Mo impurity at the bcc W Σ9 (114)[1-10] symmetric tilt GB (substituting for W, 1.17 solute atoms per nm²) was studied in r2SCAN, where its shortest Mo-W distance equals 2.66 Å, its Bader charge of the Mo solute equals 0.42 e and its expansion normal to the boundary, relative to the clean one equals 0.00 Å.
the reaction HfH(cyclo[CCHCHCHCH])CpCl* → HfH(cyclo[CCHCHCHCH])Cl* + (Cp)* on Hf/N-terminated HfN(100) was studied in harmonic transition-state theory on rev-vdW-DF2 (remark: this method missed its lab check on barriers; the barrier may be far too high, as the path may not begin at the reactant's lowest pose; the saddle is mainly another motion than the bond's breaking), where its log10 of the forward rate constant in s⁻¹ (200 °C) equals 3.5, its log10 of the forward rate constant in s⁻¹ (300 °C) equals 5.0, its log10 of the forward rate constant in s⁻¹ (400 °C) equals 6.1 and its log10 of the backward rate constant in s⁻¹ (300 °C, per site at unit coverages) equals 3.8.
Within r2SCAN, an O atom (bonded to 2 Ga and 1 Zn; 2.89 Å from the defect) at interstitial H (charge -1; as H on metal; nearest metals Ga at 1.6 Å, Ga at 2.5 Å, Zn at 2.7 Å, Ga at 2.8 Å and Zn at 3.0 Å) in amorphous GaZnO_x (Ga/Zn = 1/1) (remark: not checked against measurements; a learned potential made the glass; usually not the lowest form at this charge; includes a lasting rearrangement of the glass; without the cell's charged background, about 0.2 eV higher per unit of positive charge; with the core hole its sign may differ) is found to have an initial-state O 1s binding-energy shift (relative to its element's mean in the defect-free film) of -0.25 eV and an initial-state O 1s binding-energy shift (relative to the same atom without the defect) of 0.21 eV.
A Ga atom (bonded to 5 O; 2.40 Å from the defect) at interstitial H (charge -1; as a hydroxyl; nearest metals Ga at 2.4 Å, Ga at 2.4 Å, Ga at 2.5 Å, In at 2.6 Å and Ga at 3.1 Å) in amorphous InGaO_x (In/Ga = 1/2) was studied in LAK on r2SCAN geometries (remark: such values missed their lab check; a learned potential made the glass; metals trap two of the electrons, and in HSE06 such forms are almost never as stable as charge +1; includes a lasting rearrangement of the glass; the sign means little, as η is near 1), where its quadrupole coupling C_Q of ⁷¹Ga equals -17.2 MHz.
gaseous Co(MeCp)(chd) (name: (1,3-cyclohexadiene)(methylcyclopentadienyl)cobalt) was studied in r2SCAN-D4//ωB97X-D3(BJ) (remark: not checked against measurements; the double hybrid and the other functionals disagree), where its vertical ionization energy equals 6.58 eV, its adiabatic ionization energy equals 6.22 eV, its adiabatic electron affinity equals -0.13 eV and its anion vertical detachment energy equals 0.24 eV.
An O atom (bonded to 3 In and 1 Zn; 3.55 Å from the defect) at an O vacancy holding one H (charge -1; as H on metal; the missing O was bonded to 1 In and 3 Zn; nearest metals Zn at 2.2 Å, Zn at 2.2 Å, Zn at 2.2 Å, In at 2.3 Å and Zn at 2.7 Å) in amorphous In-Zn oxide (In:Zn = 1:1) was studied in r2SCAN (remark: such values missed their lab check; a learned potential made the glass; it may ionize in a larger cell; metals trap two of the electrons, and in HSE06 such forms are almost never as stable as charge +1), where its quadrupole coupling C_Q of ¹⁷O equals 3.07 MHz and its field-gradient asymmetry η equals 0.73.
The band of the bend of CH bonded to two C (mixed with the C-C stretch of CH bonded to two C; the 2nd highest in wavenumber of 9 such; one mode per cell) at the reacting site after the step Si-H* + SiPh(OMe)3 → Si-SiPh(OMe)2* + MeOH on Si(100)-(2×1), with one H on each dimer atom (1.2 nm² cell) was studied in r2SCAN+rVV10 (remark: the product may have lower forms), where its harmonic wavenumber equals 1457 cm-1.
a bilayer of H-MoSTe (S-Mo-Te from the bottom) midway between AbA BaB and AbA CbC stacking (sites lettered from the bottom, anions in capitals) was studied in r2SCAN+rVV10 (remark: not checked against measurements; rough, as the gap is nearly or fully closed), where its energy relative to AbA BaB stacking equals 24.51 meV per unit cell, its interlayer spacing between the facing atomic planes equals 3.444 Å and its electrostatic potential step (vacuum above minus below) equals 2602.6 mV.
a polar Pca2_1 HfO2(001) slab between the (110) faces of two tungsten electrodes shorted together (8 cation planes thick, bcc W strained to fit the film, abrupt single-domain model, polarization counted from cubic fluorite, with 1/2 N added for each outermost cation at its top interface, polarized toward the top interface) was studied in PBEsol on r2SCAN+rVV10 geometries (remark: not checked against measurements; includes any change in the interface's reconstruction), where its energy change from the stoichiometric interface (relative to N2 at 0 K, uncorrected) equals -2.08 eV per N added.
Within r2SCAN, Fe on Si's site in IrSi in Pnma is found to have a Bader charge of Fe of 0.83 e, a magnetic moment of Fe of 3.35 μB, a relaxation volume of 1.9 Å³, a shortest Fe-Ir distance of 2.50 Å and a shortest Fe-Si distance of 2.75 Å.
Within DD-PBE0 on HSE06 geometries, a substitutional nitrogen impurity at the oxygen site neighboring a substitutional nitrogen impurity at the oxygen site (N_O–N_O) in rutile GeO2 in P42/mnm, #136 (charge 0, spin 1, about C2h symmetry, nucleus: Ge with 5 O at 1.88 to 1.89 Å and 1 N at 1.94 Å, 1.94 Å from the atom with the most spin, mean of 2 alike) (remark: the isotropic part lacks core polarization) is found to have an isotropic ⁷³Ge hyperfine coupling a of 7.44 MHz and an axial ⁷³Ge hyperfine coupling b (A∥ = a + 2b) of 0.22 MHz.
Within HSEsol, a substitutional fluorine impurity at the oxygen site neighboring a substitutional yttrium impurity at the zirconium site (F_O–Y_Zr) in baddeleyite (ZrO2) (in its lowest form at each charge) (remark: the supercell may bias an open shell's anisotropy; not checked against measurements) is found to have a slope of the formation energy with tensile biaxial strain in the (001) plane (charge +1, Fermi level at the valence band top) of -93 meV/% and a slope of the formation energy with tensile strain under uniaxial stress along [100] (charge +1, Fermi level at the valence band top) of -19 meV/%.